r2SCAN+rVV10 predicts that C8H10N4O2 [P21/c] has an electron effective mass along a of 0.96 m0 and an electron effective mass along b of 2.2 m0.